Computed values

Compound; System; Theory; Remark; s-like net spin within the atom's PAW radius [electrons]; p-orbital spin population in the atom's PAW sphere [electrons]; Local d spin magnetization in the PAW sphere [electrons]
a-InGaZnO4 cooled at a rate of 270 × 10¹² K/s; "In atom (neighbours O at 2.05, 2.10, 2.10, 2.18 and 2.35 Å; H at 2.30 Å; nearest metal Zn at 3.15 Å; 2.3 Å from the defect) at interstitial H (charge 0; as H on metal; nearest metals Zn at 1.8 Å, Zn at 2.0 Å, In at 2.3 Å, Ga at 2.7 Å and Ga at 3.1 Å)"; r2SCAN; "a learned potential made the glass; this form is never the stable one in HSE06"; -0.004; -0.004; 0.001